| formula | space group | theory | result |
|---|---|---|---|
| HfMnPb | P4/nmm, tetragonal | DFT-r2SCAN | net magnetization 0.00 μB/atom |
| Ba2PdH4 | P21/m, monoclinic | r2SCAN+rVV10 | volume 17.3 Å³ per atom |
| ZnAl(0001) | R-3m, rhombohedral | the study of adsorption in HSE06 (starting from r2SCAN's structures) | ΔE_Cl* (HSE06) -0.64 eV |
| TaMnRu2(111) | Fm-3m, cubic | DFT-r2SCAN | surface energy per unit area 2.87 J/m2 |
| Ba3SrC6 | P21, monoclinic | r2SCAN+rVV10 | bulk elastic modulus 54 GPa |
| Be8Se3S5 | P3m1 | DFT-HSE06 | net magnetization 0.00 μB/atom |
| Cs2WO4 | Pnma, orthorhombic | DFT-r2SCAN | net magnetization 0.00 μB/atom |
| CsNb5W4Si18N36 | Cm, monoclinic | DFT-r2SCAN | volume 13.6 Å³ per atom |
| ScHf4C4N | I4/mmm, tetragonal | DFT-r2SCAN | formation enthalpy -1.28 eV per atom |
| La3SbTe3 | P213, cubic | r2SCAN+rVV10 | calculated density 6.79 g/cm^3; atomisation energy per atom 5.09 eV per atom |
| Tl2Cd5Te8 | I-4m2, tetragonal | r2SCAN+rVV10 | shear modulus G 13 GPa; modulus of elasticity 34 GPa |
| Ti4NiCd4 | I4/mmm, tetragonal | DFT-r2SCAN | formation enthalpy -0.11 eV per atom |
| spurrite (Ca5Si2O8(CO3)) | - | DFT-r2SCAN | theoretical band gap 5.33 eV |
| Cs7AgSn8I8O48 | P3, trigonal | r2SCANh | net magnetization 0.00 μB/atom |
| MgSc2Te4 | R-3m, rhombohedral | DFT-r2SCAN | r2SCAN-calculated ε_inf 9.42 |
| Li2BaSiS4(101) | I-42m, tetragonal | DFT-r2SCAN | surface energy per unit area 0.59 J/m2 |